{"formula": "CHCHCHCHCHC(ads) → CCHCHCHCHC(ads) + H(ads) on the Rh(111) surface", "xc": "optB88-vdW//rev-vdW-DF2", "remark": "not checked against measurements", "energy change of the surface reaction, each species adsorbed on its own [eV]": -0.16}
{"formula": "CO2(ads) → CO(ads) + O(ads) on Al-terminated γ-TiAl(110)", "xc": "r²SCAN+rVV10//rev-vdW-DF2", "remark": "not checked against measurements; the slab's lower magnetic state isn't used", "energy change of the surface reaction, each species adsorbed on its own [eV]": -1.78}